Task: estimate the PBE+D3(BJ) result for monoclinic MoReS4 in No. 8 (biaxially strained by -0.5% in the (100) plane).
Answer: density of states within about 0.2 eV of the Fermi level 0.429 states/eV per atom, energy relative to the unstrained cell 0.579 meV/atom and mean in-plane stress, positive in tension -1.077 GPa

Task: estimate the PBE+D3(BJ) result for monoclinic Re4SSe5Te2 in No. 6.
Answer: mean distance from the Re site to its 6 nearest neighbours 2.573 Å

Q: What does DFT (PBE) give for a two-dimensional structure of VSe2?
A: The largest spin moment on one atom is 0.996 μB.

Task: estimate the MACE-MPA-0 (machine-learned potential) result for rhombohedral BiRuFe2O6 in No. 146 (biaxially strained by +1% in the (0001) plane).
Answer: volume 12.4 Å³ per atom

Q: What does DFT (r2SCAN) give for monoclinic Hf2TaNbC4 in No. 12 (biaxially strained by +3% in the (001) plane)?
A: The calculated band gap is 0.00 eV.

Q: What does PBE+D3 give for half-Heusler MgAuSn (uniaxial [110] strain of +1.2%)?
A: The density of states within about 0.2 eV of the Fermi level is 0.333 states/eV per atom, the mean Fermi velocity is 10.27 10⁵ m/s, the energy relative to the unstrained cell is 0.956 meV/atom and the uniaxial stress, positive in tension is 1.036 GPa.

Q: What does DFT-LDA give for HfVS4 in C2/m (spins ferromagnetic)?
A: The calculated band gap is 0.00 eV.

Q: What does DFT-LDA give for monoclinic Pb4Mg4S7Se in No. 8?
A: The mean electron effective mass is 0.75 electron masses.

Q: What does DFT (r2SCAN) give for hexagonal HfSSe in No. 187 (at 1 GPa) (remark: doubtful)?
A: The density of states within about 0.2 eV of the Fermi level is 0.091 states/eV per atom.

Q: What does DFT (PBE) give for tetragonal Cd2SnMgO4 in No. 99 (remark: doubtful: the gap is so narrow that the bands may be inverted)?
A: The mean electron effective mass is 0.24 electron masses.

Q: What does PET-MAD-S 1.6+D3(BJ) (machine-learned potential) give for monoclinic HfZrS2Se2 in No. 8 (uniaxial [001] strain of +2.25%)?
A: The energy relative to the unstrained cell is 4.315 meV/atom and the uniaxial stress, positive in tension is 2.585 GPa.

Task: estimate the DFT (r2SCAN) result for ZrNbCSi in R3m.
Answer: formation energy -0.62 eV per atom

Task: estimate the DFT (r2SCAN) result for D0a NbNi3 ((010) plane strained biaxially by +2.4%, remaining dimensions unchanged).
Answer: calculated band gap 0.00 eV

Task: estimate the DFT (PBEsol) result for L10 PdFe in No. 123 (magnetic moments reversed on every other (100) plane).
Answer: volume 13.1 Å³ per atom

Task: estimate the DFT (PBE) result for perovskite KTaO3 (uniaxial [111] strain of -3%) (remark: doubtful).
Answer: lowest optical phonon at the zone centre (negative if imaginary) 15.86 cm⁻¹

Task: estimate the LDA (VWN) result for orthorhombic SrZrO3 in No. 74 (biaxially strained by -2.4% in the (001) plane).
Answer: calculated band gap 3.44 eV